DFT results

crystal & theory & transition-state entropy at 298 K and 1 bar (relative to the separated reactants, singlet path, step 1 of 2) [J/(mol K)] & zero-point contribution to the transition-state enthalpy (relative to the separated reactants, singlet path, step 1 of 2) [kJ/mol] \\
\hline
gas-phase protolysis Pt(CH3)2CpI + HI → Pt(CH3)CpI2 + CH4 & ωB97X-D3(BJ) & -150.0 & 1.1 \\